First-principles data

Ru(0001)-p(2×2)-O (θ = 1/4, hcp sites), surface Ru atom (bonded to O and 9 Ru, and to N of the adsorbate; 1.1 Å below the adsorbate-free surface's top heavy atom) beside the adsorbed product of the step SiMe3(NMe2) → SiMe3* + NMe2*, at a coverage of 0.99/nm² by r2SCAN ΔSCF on r2SCAN+rVV10 geometries (remark: its lab check passed, but had no case like this; the product may have lower forms) => core-level Ru 3d5/2 binding energy (from the Fermi level, calibrated to one measured line) 280.24 eV, core-level Ru 3d5/2 binding-energy shift (relative to the substrate's own line) 0.25 eV, initial-state part of the Ru 3d5/2 shift (relative to the substrate's own line) 0.25 eV, final-state (screening) part of the Ru 3d5/2 shift (relative to the substrate's own line) 0.00 eV